Computed values

PBEsol predicts that GaAlN2 [I-42d] has a lowest q = 0 optical phonon frequency ν$_{opt}$ (minus sign if imaginary) of 213.3 1/cm, an average lattice thermal conductivity at 300 K of 90.30 W/m·K, a lattice thermal conductivity κ$_⊥$ (normal to c) at 300 K of 88.26 W/m·K and a directionally averaged lattice thermal conductivity at 300 K without isotope scattering of 94.72 W/m·K. r2SCAN gives Sr$_2$NH [#164] a lowest q = 0 optical phonon frequency ν$_{opt}$ (minus sign if imaginary) of 111.5 1/cm. r2SCAN gives NbCdGa2 [P4/mmm] (on the lattice of HfCdGa2) a lowest q = 0 optical phonon frequency ν$_{opt}$ (minus sign if imaginary) of 101.1 1/cm. PET-OMat-S (machine-learned potential) predicts that Cu$_2$TiCaGe [#119] has a lowest q = 0 optical phonon frequency ν$_{opt}$ (minus sign if imaginary) of 120.1 1/cm. PBEsol gives delafossite CoPdO$_2$ [#166] (+1.5% strain applied along the [1$\bar{1}$00] axis) a lowest q = 0 optical phonon frequency ν$_{opt}$ (minus sign if imaginary) of 160.9 1/cm. SevenNet-0 (machine-learned potential) predicts that AlB2P2As [Imm2] has a lowest q = 0 optical phonon frequency ν$_{opt}$ (minus sign if imaginary) of 119.7 1/cm. N12 predicts that B$_3$PAsSb [#156] (under 2 GPa) has a lowest q = 0 optical phonon frequency ν$_{opt}$ (minus sign if imaginary) of 104.5 1/cm. r2SCAN predicts that SnMg$_2$O$_4$ [#36] (under 5 GPa) has a lowest q = 0 optical phonon frequency ν$_{opt}$ (minus sign if imaginary) of -33.99 1/cm, a one-third of the trace of the high-frequency dielectric tensor of 3.491 and a zero-frequency electronic refractive index (directional average) of 1.869. HSE06+D3(BJ) gives TaVCSe$_2$ [#156] a lowest q = 0 optical phonon frequency ν$_{opt}$ (minus sign if imaginary) of 117.6 1/cm. PET-OMat-S (machine-learned potential) predicts that Ni$_2$TiSc [#123] has a lowest q = 0 optical phonon frequency ν$_{opt}$ (minus sign if imaginary) of 125.6 1/cm. PBEsol gives L10 IrV a lowest q = 0 optical phonon frequency ν$_{opt}$ (minus sign if imaginary) of 177.9 1/cm. EAM (force field) gives D022 Al$_3$Ta [#139] (+1% equibiaxial strain in (001)) a lowest q = 0 optical phonon frequency ν$_{opt}$ (minus sign if imaginary) of 116.2 1/cm.